B2GP-PLYP-D3(BJ)//ωB97X-D3(BJ) predicts that gaseous MnH(CO)2 (name: dicarbonylhydridomanganese) (remark: a ground state's spin is unsure; spin-contaminated) has a spin-state splitting E_triplet − E_quintet (no ZPE) of -0.12 eV.
transition-state theory on rev-vdW-DF2//r2SCAN+rVV10 predicts that the reaction RuO4 → RuO3* + O* at a full inhibitor layer of ethanol (bound by EtOH → C2H5O* + ½ H2; 5.7 per nm²) on Ru(0001) (clean surface) (1.57 nm² cell, gas at 10 Pa) (remark: not checked against measurements; a higher saddle may lie on the way; from a constrained structure, not a true saddle; its electronic state is in doubt; the adsorbed precursor is ionized, so this holds only at about one per cell; the inhibitors move aside, over an unknown barrier; with estimated vibrations) has a log10 of the net turnover frequency in s⁻¹ at 150 °C, neglecting competing reactions of 4.3, a log10 of the net turnover frequency in s⁻¹ at 250 °C, neglecting competing reactions of 4.3 and a log10 of the net turnover frequency in s⁻¹ at 350 °C, neglecting competing reactions of 4.2.
ωB97M-V//ωB97X-D3(BJ) predicts that gaseous IrMe2 (name: dimethyliridium) has an energy of the relaxed cation relative to the cation at the neutral geometry of -0.09 eV.
HISS predicts that a Ge vacancy near the interface of pseudomorphic Si0.5Ge0.5 on Si(001) (7.8 Å into the Si0.5Ge0.5 from interface 1, at a site bonded to 2 Ge + 2 Si, Fermi level at the VBM of Si0.5Ge0.5, against Ge) (remark: one site in one model; not checked against measurements) has a formation energy (q = -2) of 5.15 eV.
harmonic transition-state theory on r2SCAN+rVV10//rev-vdW-DF2 gives the surface reaction cyclo[CH(SiH3)CHCHCHCH]* → (C5H5)* + SiH3* over the Ni/Si-terminated (111) plane of NiSi (remark: the same calculation in rev-vdW-DF2 missed its lab check on barriers; a much lower path may exist; the saddle is mainly another motion than the bond's breaking) a log10 of the forward rate coefficient in s⁻¹ at 200 °C of -4.1, a log10 of the forward rate coefficient in s⁻¹ at 300 °C of -1.1, a log10 of the forward rate coefficient in s⁻¹ at 400 °C of 1.1, a log10 of the reverse rate coefficient in s⁻¹ per surface site at 300 °C, for unit coverages of the reacting species of -9.8 and a log₁₀ of the surface reaction probability per collision from the gas phase at 300 °C of -2.2.
r2SCAN ΔSCF gives a Zn atom (neighbours O at 1.92, 1.96 and 2.06 Å; H at 1.63 Å; nearest metal Zn at 2.91 Å; 1.63 Å from the defect) at interstitial H (charge -1; as H on metal; nearest metals Zn at 1.6 Å, Zn at 1.8 Å, Zn at 2.3 Å, Zn at 3.1 Å and In at 3.3 Å) in amorphous In-Zn mixed oxide with a molar In-to-Zn ratio of 1:2 (remark: not checked against measurements; a learned potential made the glass; usually not the lowest form at this charge; includes a lasting rearrangement of the glass; without the cell's charged background, about 0.2 eV higher per unit of positive charge) a Zn 2p binding energy relative to the average for zinc in the defect-free film of -0.04 eV.
rev-vdW-DF2//r2SCAN+rVV10 predicts that the reaction O-SiHMe2* + H → O-SiHMe(CH2)* + H2 (hydrogen abstraction by a radical; following O-H* + SiH2Me2 → O-SiHMe2* + H2; the grafted Si is bonded to one O of the surface) on α-cristobalite SiO2(101) with 4.9 single silanols per nm² (1.63 nm² cell) (remark: not checked against measurements) has an E_rxn (non-interacting reactants to non-interacting products) of -0.15 eV, an energy of the adsorbed products relative to the separated reactants, prior to desorption of -0.18 eV and an E_des of the gas-phase product of 0.03 eV.
r2SCAN gives CdTe in F-43m (in tension along [100], other stresses relaxed) a Cauchy stress at 15% tensile strain of 4.88 GPa, a Cauchy stress at 17.5% tensile strain of 5.88 GPa, a Cauchy stress at 20% tensile strain of 6.88 GPa, a Cauchy stress at 22.5% tensile strain of 7.88 GPa, a Cauchy stress at 25% tensile strain of 8.86 GPa and a Cauchy stress at 27.5% tensile strain of 9.80 GPa.